With harmonic transition-state theory on RPBE//rev-vdW-DF2, we obtain for *CH₃CH₂CH₂CH₂ → *CH₃CH₂CH₂CH + *H over Ir(100) a log10 of the forward rate constant in s⁻¹ (200 °C) of 12.6, a log10 of the forward rate constant in s⁻¹ (300 °C) of 12.7, a log10 of the forward rate constant in s⁻¹ (400 °C) of 12.8 and a log10 of the backward rate constant in s⁻¹ (300 °C, per site at unit coverages) of 7.9.
With harmonic transition-state theory on rev-vdW-DF2, we obtain for O abstraction from HCHO* forming CH₂* and O* on Rh(111) functionalized with 1.9 acac per nm² (1.57 nm² cell, acac: acetylacetonate) (remark: this method missed its lab check on clean surfaces' barriers) a log10 of the forward rate constant in s⁻¹ (200 °C) of 1.8, a log10 of the forward rate constant in s⁻¹ (300 °C) of 3.8, a log10 of the forward rate constant in s⁻¹ (400 °C) of 5.2 and a log10 of the backward rate constant in s⁻¹ (300 °C, per site at unit coverages) of 1.3.
Calculations on the reaction Ru(acac)2(CO)2* → Ru(CH3C(O)CHC(CH2)O)(acac)(CO)2* + H* on Ru(0001) precovered with 5.0 CH3 per nm² (1.59 nm² cell, acac: acetylacetonate) with harmonic transition-state theory on r²SCAN+rVV10//rev-vdW-DF2 (remark: the same calculation in rev-vdW-DF2 missed its lab check on clean surfaces' barriers; may be too fast, as any rise to the separated fragments isn't counted) yield a log10 of the forward rate constant in s⁻¹ (200 °C) of 13.0, a log10 of the forward rate constant in s⁻¹ (300 °C) of 13.1 and a log10 of the forward rate constant in s⁻¹ (400 °C) of 13.1.
With harmonic transition-state theory on optB88-vdW//rev-vdW-DF2, we obtain for the reaction MoH(cyclo[CCHCHCHCH])(CO)3* → MoH(CO)3* + cyclo[CCHCHCHCH]* on Mo(110) (remark: the same calculation in rev-vdW-DF2 missed its lab check on barriers; an adsorbate's ring lies on the surface, and has nearly left its metal; the barrier may be far too high, as the path may not begin at the reactant's lowest pose) a log10 of the forward rate constant in s⁻¹ (200 °C) of 5.8, a log10 of the forward rate constant in s⁻¹ (300 °C) of 7.1 and a log10 of the forward rate constant in s⁻¹ (400 °C) of 8.0.